In3Al2P5 (space group R3m)
functional: PET-MAD-S 1.6 (machine-learned potential)
formation enthalpy: -0.49 eV/atom